First-principles data

| compound | symmetry | system | theory | remark | result |
|---|---|---|---|---|---|
| CoNiSi | F4̄3m | same cell size and shape as PtNiSi | DFT (LDA) | - | magnetic moment per atom 0.51 Bohr magnetons per atom |
| SnPb2CGe2 | I-4m2 | - | PET-OMat-S (machine-learned potential) | - | compression modulus 49 GPa |
| Mg₂O₃Zn | P3̄m1 | (0001) biaxial strain, ε = -1.6% | DFT-PBEsol | - | lattice parameter along the a axis 2.949 Å; c 7.371 Å; D_calc 4.847 g/cm3; ⟨d_NN⟩ 2.089 Å; shortest Zn nearest-neighbour distance 2.125 Å; longest Zn bond length in the first coordination shell 2.125 Å |
| NaBaZrBiO6 | F-43m | - | vdW-DF-C09 | doubtful | direction-averaged hole mass m_h (harmonic mean) 1.491 m0 |